Simulation summary

Crystal, Space group, Method, Excess enthalpy over a mechanical mixture of Pmm2 BaSnZr2O6 and Pmm2 BaSnHf2O6 [meV/atom]
BaSnHfZrO6, #42, PBE, 0.173